Ga3Au2Ag3 in Cmcm; r2SCAN meta-GGA; N(E_F) with SOC: 0.26 per eV per atom
SrAu2BiSb in P21/m; r2SCAN+rVV10; unscreened intraband plasma energy: 3.93 eV; unscreened plasma energy (minimum over polarisation directions): 1.89 eV; energy of the lowest plasmon mode: 11.72 eV; solar absorptance α_s (opaque): 48 %; fraction of daylight transmitted by a 10-nm-thick film: 25 %; spectral width of the hyperbolic regime: 0.00 eV